formula & case & method & remark & Arrhenius activation energy E$_a$,des for desorption of the intact molecule, T = 250 °C [eV] & log10 of the molecular desorption rate constant in s⁻¹ at 150 °C & log10 of the molecular desorption rate constant in s⁻¹ at 250 °C & log10 of the molecular desorption rate constant in s⁻¹ at 350 °C & log10 of the molecular desorption rate constant in s⁻¹ at 450 °C \\
\hline
non-crystalline SiO$_2$ with 4.1 surface OH groups per square nanometer & aniline adsorbed, 1.45 nm² of surface per supercell & transition-state theory on rev-vdW-DF2//r2SCAN+rVV10 & not checked against measurements; one patch of a glass that a learned potential made; the slab has a lower form & 0.92 & 6.3 & 8.5 & 9.9 & 10.9 \\